Simulation summary

Crystal; Space group; Method; Result
hexagonal GaCa6N5; P6_3/mcm, #193; r²SCAN shifted to the HSE06 gap; "calculated absorption onset relative to the band gap 0.50 eV; direct absorption edge (α = 10 μm⁻¹) 2.95 eV; coefficient of direct absorption for 589 nm light 0.27 per μm; ideal solar cell efficiency for a 0.5 μm thick absorber with direct absorption only 14.3 %"
Pb4Cu(SO4)2(OH)6; P-1; r2SCAN; bulk elastic modulus 44 GPa